{"compound": "amorphous Si37B35Al28 oxide", "method": "r²SCAN", "remark": "a learned potential made the glass", "static dielectric constant ε0": 4.37}
{"compound": "amorphous Ti91Si9 oxide", "method": "r²SCAN", "remark": "a learned potential made the glass", "static dielectric constant ε0": 29.8}
{"compound": "amorphous Si39Ca35B26 oxide", "method": "r2SCAN+rVV10", "remark": "a learned potential made the glass", "mean nearest-neighbour bond distance [Å]": 1.948, "ΔEf [eV atom⁻¹]": -3.03}
{"compound": "amorphous Ge45Te39Se16", "method": "r²SCAN", "remark": "a learned potential made the glass", "static dielectric constant ε0": 23.8}